{"formula": "CuMgPdO4", "sg": "Imma, No. 74", "xc": "HSE", "theoretical least direct gap [eV]": 2.39}